Simulation summary

r2SCAN gives the (110) facet of Cd3TeS2 (Cmc2_1) a VBM depth below vacuum of 6.08 eV.

r2SCAN predicts that the (100) surface of BaSnGeO5 (C2/c) has a VBM depth below vacuum of 6.32 eV.

r2SCAN+rVV10 gives the (100) facet of K2PbO3 (Cmc2_1) a VBM depth below vacuum of 3.95 eV.

r2SCAN predicts that the (011) facet of Th(TeO3)2 (P2_1/c) has a VBM depth below vacuum of 6.25 eV.

r2SCAN+U predicts that the (0001) facet of LiNiBO3 (P-6) has a VBM depth below vacuum of 5.24 eV.

r2SCAN+rVV10 predicts that the (110) facet of AgCdGaTe3 (C222_1) has a VBM depth below vacuum of 5.22 eV.

r2SCAN predicts that the (10-11) facet of ZrTi2O6 (P-31m) has a VBM depth below vacuum of 7.60 eV.

r2SCAN predicts that the (001) facet of Cu2NiO3 (Pmmn) has a VBM depth below vacuum of 4.29 eV.

r2SCAN predicts that the (101) surface of strontianite (SrCO3) (Pnma) has a VBM depth below vacuum of 5.53 eV.

r2SCAN+rVV10 gives the (110) facet of LiAlGeS4 (I-4) a VBM depth below vacuum of 6.82 eV.

r2SCAN+rVV10 predicts that the (001) facet of BiSnSe2F (P4/nmm) has a VBM depth below vacuum of 5.32 eV.

r2SCAN predicts that the (100) facet of Ga2AlN3 (Cmc2_1) has a VBM depth below vacuum of 6.15 eV.

r2SCAN+rVV10 predicts that the (310) surface of Zn3O(SO4)2 (C2/c) has a VBM depth below vacuum of 7.82 eV.

r2SCAN predicts that the (111) facet of Er2(SeO3)3 (P-1) (remark: 4f levels left out) has a VBM depth below vacuum of 7.28 eV.

r2SCAN gives the (110) surface of KAgP2O6 (P21/c) a VBM depth below vacuum of 5.51 eV.

r2SCAN predicts that the (11-20) facet of Ca3CoMnO6 (R-3c) has a VBM depth below vacuum of 2.91 eV.